First-principles data

Crystal	Symmetry	Theory	Result
zinc-blende SnGe	-	LDA	volume 28 Å³/atom
BAl₂N₃	Cm	PBE	mean distance from B to its 4 nearest neighbours 1.661 Å